r2SCAN+rVV10 gives W2MoTe4S2 [P3m1] a minimum W–S interatomic distance of 2.46 Å, a minimum Mo–Te interatomic distance of 2.70 Å and a minimum W–Te interatomic distance of 2.70 Å.
r2SCAN+rVV10 gives Na4Ac3SbS8 [R-3m] a hole eff. mass (ab plane) of 0.71 m₀ and a m_h* (∥ c) of 1.7 m₀.
hybrid DFT (HSE06) predicts that sodium manganese oxide (Na6MnO4) [P63mc] has a largest sphere-integrated Mn moment magnitude of 3.93 μ_B.
DFT (r2SCAN) predicts that V2Ni3Rh4 intermetallic [C2/m] has a m(V) of -0.40 μ_B.